According to r²SCAN, Na3YSc2S6 [C2/m] has a me* of 0.73 m_0.

At the r²SCAN+rVV10 level, RaSrPo2 [R-3m] shows a me* of 0.37 m_0.